rock salt GaN with Sc on 41.7% of the cation sites, stress-free, one quasi-random Ga28Sc20N48 cell by r2SCAN meta-GGA → lattice constant a 4.349 angstrom